At the TM level, Ca2ZnNSb (space group P4/mmm) shows a density of states within about 0.4 eV of the Fermi level of 0.114 states/eV per atom.
According to DFT-r2SCAN, a (100)-oriented Co3B surface (space group Pnma) (12.7 Å slab) has a surface energy of 2.9 J/m².
According to DFT-HSE06, the (110) surface of Au5Zn4Al (space group P4/mmm) (8.9 Å film) (remark: doubtful: it includes the strain energy of another functional's geometry) has a surface energy of 0.8 J/m².
At the DFT (LDA) level, a (311)-oriented fluorite-type AuIn2 surface (7.9 Å slab) (remark: doubtful: it includes the strain energy of another functional's geometry) shows a surface energy of 1.0 J/m².
According to DFT-r2SCAN, Ti2TaBi (space group P4/mmm) has a lattice constant a of 3.504 Å, a lattice constant c of 6.125 Å, a density of 10.72 g/cm³, a mean distance to the nearest neighbour of 2.891 Å and a shortest distance between two atoms of 2.868 Å.
At the PET-OMat-S (machine-learned potential) level, CoPt6Ni5 (space group Cmmm) shows a volume of 13 Å³ per atom.
At the HSE12 level, L12 VCo3 shows a density of states within about 0.4 eV of the Fermi level of 0.297 states/eV per atom.
According to DFT-PBEsol, a (110)-oriented MgCo3Al2 surface (space group P4/mmm) (6.1 Å slab) has a mean distance to the nearest neighbour of 2.417 Å, a distance between the film's outermost nuclei of 4.585 Å and a shortest distance between two atoms of 2.316 Å.
At the DFT-PBEsol level, Cu substituting for Si in SiN2 (space group Pa-3) (1 in 8) shows a substitution energy of 5.5 eV.
At the PBEsol+SOC level, a (100)-oriented UNi2P2 surface (space group I4/mmm) (7.4 Å slab) shows a density of states within about 0.2 eV of the Fermi level of 1.492 states/eV per atom, a largest spin moment on one atom of 2.076 μB and a largest orbital moment on one atom, in size of 2.447 μB.
At the DFT (LDA) level, a (010)-oriented ScCoP surface (space group Pnma) (9.3 Å slab) (remark: doubtful: it includes the strain energy of another functional's geometry) shows a surface energy of 2.5 J/m².
At the HSEsol level, Pt2Si (space group P31m) shows a density of states within about 0.4 eV of the Fermi level of 0.138 states/eV per atom.
According to DFT-PBEsol, an In atom occupying a Hf lattice site (In_Hf) (4-fold site) in Hf3Ge2 (space group P4/mbm) (substituted fraction x = 1/18) has a substitution energy of 1.5 eV.
At the DFT-r2SCAN level, a Pb atom occupying an Al lattice site (Pb_Al) (site 3 of 7) in Al7As2Sb5 (space group R3m) (substituted fraction x = 1/21) shows a lattice constant a of 4.303 Å, a lattice constant c of 73.40 Å, a mean distance from the doped site to its 4 nearest neighbours of 2.883 Å and a change in volume per atom of 1.831 %.
According to DFT-r2SCAN, a neutral F vacancy (V_F) in AcCN2F (space group P21/m) (40 atoms/cell) has a calculated widest gap near the Fermi level of 2.754 eV and a calculated gap between filled and empty levels of 0.975 eV.
According to DFT-HSE06, a neutral vanadium vacancy (Vac_V) (next to 8 V) in V8Rh (space group I4/mmm) (27 atoms/cell) has a density of states within about 0.4 eV of the Fermi level of 0.819 states/eV per atom.
According to vdW-DF-C09, a neutral N interstitial in Ba6RhSb2 (space group P31m) (27-atom cell) has a density of states within about 0.4 eV of the Fermi level of 0.706 states/eV per atom.
According to DFT-r2SCAN, a Bi atom occupying a Sb lattice site (Bi_Sb) (site 5 of 5) in Ga8As3Sb5 (space group P1) (substituted fraction x = 1/10) has a lattice constant a of 4.228 Å, a lattice constant b of 7.324 Å, a lattice constant c of 14.01 Å, a mean distance from the doped site to its 4 nearest neighbours of 2.678 Å and a change in volume per atom of 0.664 %.
At the PBE0@PBE level, an isolated sheet of Ga2SeS (space group R3m) (2-layer) shows a calculated band gap of 3.2 eV.
According to v2-sregTM, a (110)-oriented RhPt2Al3 surface (space group P4/mmm) (4.1 Å slab) has a density of states within about 0.2 eV of the Fermi level of 0.581 states/eV per atom.
According to MS0, TiAuAlGa (space group Pmmm) has a density of states within about 0.4 eV of the Fermi level of 0.459 states/eV per atom.
At the HSEsol level, a (11-20)-oriented TiZnGa surface (space group P-6m2) (12.5 Å slab) shows a density of states within about 0.2 eV of the Fermi level of 0.390 states/eV per atom.
According to DFT-r2SCAN, a neutral Sn antisite on the Ge site (Sn_Ge) in GeSi3C3Sn (space group Pm) (32 atoms/cell) has a density of states within about 0.4 eV of the Fermi level of 0.108 states/eV per atom.
At the DFT-HSE06 level, a (11-20)-oriented HCoOCl surface (space group P63mc) (4.9 Å slab) shows a net magnetic moment of 0.8 μB per atom.